Simulation summary

[r²SCAN] baddeleyite-type hafnium dioxide, C dopant on an O site next to a Sr dopant on a Hf site (C_O–Sr_Hf), ground-state structure at each charge state q (remark: the pair may not be bound; not checked against measurements): relaxation volume (charge -3, Fermi level at the valence band top) = 23.0 Å³, relaxation volume (charge -3, Fermi level at the conduction band bottom) = 20.4 Å³
[HISS] oxygen vacancy (V_O) close to the interface between amorphous ZrO2 and amorphous Al2O3, 1.9 Å from interface 1 in a-Al2O3, coordinated by 3 Al (remark: one site in one model; a metastable level in HSE06; includes a wider rearrangement of the stack; not converged with the cell's size; the same calculation in HSE06 missed its lab check): transition level above valence band of amorphous ZrO2 (+1/0) = 3.60 eV
[PBEsol on r2SCAN geometries] titanium monosilicide (TiSi) [Pnma, orthorhombic], vacancy-assisted Co migration, on the Si site, paired with a V_Si, axes b < c < a (remark: the same calculation in r2SCAN missed its lab check): activation energy of diffusion at a fixed vacancy concentration = 2.47 eV
[rev-vdW-DF2] splitting of adsorbed H2 into 2 adsorbed hydrogen atoms on the rhodium (111) surface carrying 7.9 NH species per square nanometer, lateral cell area: 1.01 nm² (remark: the layer rearranges into a higher form than its reference, and a lower one may exist): H-H distance in the transition state (breaking bond) = 0.96 Å, magnitude of the transition state's imaginary frequency (rigid slab) = 137 cm-1, net Bader charge on the adsorbate in the transition state = -0.04 e, zero-point correction to the forward barrier = -0.01 eV
[PBEsol on r2SCAN+rVV10 geometries] zero-bias MIM junction of FE HfO2(001) (Pca2_1) with W(110) on both sides, 8 cation planes thick, bcc W strained to fit the film, abrupt single-domain model, polarization counted from cubic fluorite, with 1 O removed for each outermost cation at its top interface, at the top electrode (remark: the same calculation in r2SCAN+rVV10 missed its lab check; includes any change in the interface's bonding): change in the electron barrier on polarization switching (pointing away from the electrode minus toward it) = 0.86 eV
[GGA-PBEsol] amorphous SiO2 with 4.1 OH per nm², band of the skeletal bend at CH bonded to two C and Ru (mixed with the bend of CH bonded to two C and Ru; skeletal bend at Ru bonded to five C and two O; one mode per cell) at the reacting site before the step O-H* + O-Ru(EtCp)* → (O)2Ru* + EtCpH (earlier: Ru(EtCp)(dmpd) binds at O-H and loses dmpd as Hdmpd; dmpd = 2,4-dimethylpentadienyl), 1.5 nm² cell (remark: not checked against measurements; one small patch, and a learned potential made the glass): infrared intensity (per cell, field normal to the surface) = 0.1 km/mol
[HSE06 on r2SCAN+rVV10 geometries] an α-In2Se3-type monolayer of Al2SeTe2 (Te-Al-Se-Al-Te from the bottom), relaxed from a polar start, fourfold metal below and sixfold above (remark: not checked against measurements): out-of-plane 2D polarization (positive upward) = -13.52 pC/m, electrostatic potential step (vacuum above minus below) = -1.526 V
[HSE06 ΔSCF on r2SCAN geometries] 4H-silicon carbide [P6_3mc, hexagonal], As dopant on a Si site next to a P dopant on a Si site (As_Si–P_Si), 4H polytype, charge 0, on the Si site with 4 C at 1.88 to 1.89 Å and the Si site with 4 C at 1.89 to 1.90 Å, atom: C with 1 P at 1.67 Å and 2 Si at 1.83 Å, 1.7 Å from the defect (remark: such values missed their lab check): core-level C 1s binding-energy shift (relative to the same site in the perfect crystal) = -1.03 eV, core-level C 1s binding-energy shift (relative to the mean over C's sites in the perfect crystal) = -1.05 eV
[HSE06 on r2SCAN geometries] amorphous Ga-Zn-O with Ga:Zn = 1:1, Ga atom (bonded to 4 O; 2.42 Å from the defect) at an O vacancy (charge +2; the missing O was bonded to 2 Ga and 1 Zn; nearest metals Zn at 1.8 Å, Ga at 2.0 Å, Ga at 2.4 Å, Ga at 3.0 Å and Zn at 3.2 Å) (remark: such values missed their lab check; a learned potential made the glass; the sign means little, as η is near 1): quadrupole coupling C_Q of ⁷¹Ga = 23.6 MHz
[PBE0-D3(BJ)/SMD//B3LYP-D4] aqueous cleavage of the Ge-O bond of Ge(GeH3)2(OH)-OGeH3 (a cluster model of germanium's native oxide) by HF with H3O⁺, 3 additional explicit water molecules, 1 M preassociated etchant, alternative associative pathway, not the lowest path found (remark: this method missed its lab check): Gibbs energy barrier at 25 °C (largest rise from the reactants or any minimum reached first) = 21.3 kJ/mol
[r2SCAN+rVV10] Si(100)-(2×1)-H phase with all dimers doubly occupied as H–Si–Si–H, gain peak (mostly the twist of CH2 bonded to two C) in the infrared difference spectrum (after less before, reacting groups only, field normal to the surface, 20 cm-1 line width) of the step Si-H* + Ru(EtCp)(dmpd) → Si-Ru(EtCp)* + Hdmpd (dmpd = 2,4-dimethylpentadienyl), A_cell = 1.2 nm² (remark: the product may have lower forms): harmonic wavenumber = 1279 cm-1
[rev-vdW-DF2] a bilayer of SnSSe (Se-Sn-S from the bottom) on SnSSe (S-Sn-Se from the bottom) sliding from AbC AcB to AbC BaC stacking, sites lettered from the bottom, anions in capitals (remark: not checked against measurements; sensitive to the choice of valence shells): energy of a shear domain wall (Frenkel-Kontorova model) = 0.761 eV/nm, energy of a tensile domain wall (Frenkel-Kontorova model) = 1.236 eV/nm, width of a tensile domain wall (Frenkel-Kontorova model) = 5.29 nm
[RPBE//rev-vdW-DF2] reaction CH3OH* → CH3* + OH* on Ir(211) precovered with 1.6 hfac per nm², 1.82 nm² cell, hfac: hexafluoroacetylacetonate (remark: not checked against measurements): reaction energy (each species adsorbed separately) = -0.52 eV
[r²SCAN] substitutional N on an O site with added F near the amorphous SiO2/amorphous InGaZnO4 interface, 6.5 Å into the a-InGaZnO4 from interface 1 (remark: one site in one model; one charge is only metastable; the glass itself may hold the carrier; includes a wider rearrangement of the stack; an unsure charge correction; the same calculation in HSE06 missed its lab check): transition level above valence band of amorphous InGaZnO4 (+6/+4) = -0.73 eV, transition level above valence band of amorphous InGaZnO4 (+3/+2) = 1.75 eV
[PBE0-D3(BJ)/SMD//B3LYP-D4 with no outer waters] aqueous half-reaction [TiO2Cl(OH)]²⁻ + H2O + H⁺ + e⁻ ⇌ [TiCl(OH)4]²⁻ (remark: the same calculation in ωB97M-V/SMD missed its lab check; the method's mean absolute error on like measurements is 0.38 V): standard reduction potential vs SHE = -0.26 V
[RPBE] Sn at the Ir(111)/α-quartz SiO2(0001) coincidence interface with O-terminated SiO2, area per solute 0.83 nm², supercell with 13:4 surface cells, rotation angle 13.9°, in-plane strains in SiO2 of -0.4% and -0.4% (remark: the same calculation in r2SCAN missed its lab check; an idealized interface, with no sites tried inside the SiO2; the partner has distorted; the fracture surfaces are metastable; the bare oxygen-rich face may have a lower form): Rice-Wang change in the work of separation per solute atom (negative if embrittling) (solute on the Ir fracture surface) = -0.06 eV
[r2SCAN on HSE06 geometries] wurtzite gallium(III) nitride, Li dopant on a Ga site next to interstitial Li (Li_Ga–Li_i), charge +1, spin 1, about Cs symmetry, nucleus: Ga with 4 N at 1.92 to 1.94 Å, 1.94 Å from the atom with the most spin, mean of 2 alike: quadrupole coupling eQVzz/h of ⁶⁹Ga = 12.0 MHz, net spin on the atom (in its Voronoi cell) = -0.007 electrons
[ωB97M-V//ωB97X-D3(BJ)] gas-phase dissociative electron attachment e⁻ + Te(NH2)(NEt2) → Te(NH2)⁻ + NEt2 (remark: not checked against measurements): thermochemical threshold energy at 0 K = 0.24 eV
[rev-vdW-DF2] reaction Al(CH3CH(CH2)CH3)3I* + ZrI3* → Al(CH3CH(CH2)CH3)2I* + Zr(CH3CH(CH2)CH3)I3* on Al-terminated D023-ZrAl3(110) (remark: this method missed its lab check; an adsorbate has partly split): activation barrier from the separately adsorbed reactants = 1.14 eV
[optB88-vdW//rev-vdW-DF2] cyclo[CH(SiH)CHCHCHCH] adsorbate on the Si-terminated (110) surface of Mo5Si3 (remark: the same calculation in rev-vdW-DF2 missed its lab check): formation energy (against SiH4(g), CH4(g) and H2(g)) = 4.43 eV
[r²SCAN] 2H-tungsten disulphide [P6_3/mmc, hexagonal], W vacancy next to interstitial H (V_W–H_i), 2H polytype, at the measured lattice, charge 0, Cs symmetry, local vibrational mode: the highest of 3, mainly a stretch of S-H: isotope shift of the harmonic wavenumber (D in place of the defect's H) = -726.8 cm-1, harmonic H/D wavenumber ratio (D in place of the defect's H) = 1.393, isotope shift of the harmonic wavenumber (³⁴S in place of ³²S at an S 1.35 Å from the defect's H) = -2.2 cm-1
[RPBE//rev-vdW-DF2] elementary step HCOOH* → HCOO* + H* on Ru(10-15) precovered with 1.8 cyclopentadienyl groups per nm², lateral cell area: 1.69 nm² (remark: the clean surface's cell may differ in width): energy of the transition state less that on the clean surface, both relative to the gas = 0.05 eV
[ωB97X-D3(BJ)] the reactant complex of the gas-phase ligand exchange MoH2Cl3 + AlH3 → MoH3Cl2 + AlH2Cl, doublet: entropy at 298 K and 1 bar relative to the separated reactants = -161.5 J/(mol K), Mo-Al distance (additional bond between the two reactants) = 2.71 Å, Mo-Al Mayer bond order (additional bond between the two reactants) = 0.54, H-Al distance (additional bond between the two reactants) = 1.71 Å, H-Al Mayer bond order (additional bond between the two reactants) = 0.46, total Hirshfeld charge on the first reactant's atoms = -0.03 e
[ωB97M-V/SMD//B3LYP-D4] second transition state in the aqueous oxidation of the Si-Si bond of Si(OH)3-Si(SiH3)(GeH3)2 (a cluster model of SiGe) by peracetic acid, 3 further explicit waters, etchant at 1 mol/L, multistep oxidation; at this point: H transfer: Si-Si Wiberg bond order (bond to the leaving group) = 0.81, intrinsic atomic orbital charge on the central Si = 1.54 e, intrinsic atomic orbital charge on the leaving Si = -0.16 e